Simulation summary

O-deficient orthorhombic Pca2_1 ZrO₂ with uncompensated vacancies on 3.12% of the O sites, (111)-oriented film, -2% biaxial strain, Zr₃₂O₆₂ supercell by r2SCAN+rVV10 (remark: not checked against measurements) => lattice constant a 5.218 Å, b-axis lattice constant 5.025 Å, lattice constant c 5.027 Å
rock-salt AlN co-doped with 33.3 at.% Mg and 16.7 at.% Ta (cation basis), σ = 0, single SQS configuration, Al₂₄Mg₁₆Ta₈N₄₈ by r2SCAN (remark: not checked against measurements) => lattice constant a 4.219 Å
sphalerite-type AlN with Zn and Ta occupying 16.7% and 8.33% of the cation sublattice, respectively, σ = 0, single SQS configuration, Al₃₆Zn₈Ta₄N₄₈ by PBEsol (remark: not checked against measurements) => lattice constant a 4.449 Å
zb-Al₀.₇₅Sc₀.₂₅N supercell with Be substituted at 6.25% of the cation positions and 2.08% of the N positions emptied to compensate, σ = 0, single SQS configuration, Al₃₃Sc₁₂Be₃N₄₇ by PBEsol (remark: not checked against measurements) => lattice constant a 4.468 Å